crystal, system, method, remark, n-type Schottky barrier height (metal Fermi level to oxide CBM) [eV]
stack of monoclinic HfO2(001) between TiN(111) electrodes, at interface 1, GGA-PBEsol, one small model of the interface; the same calculation in HSE06 failed its lab check, 0.34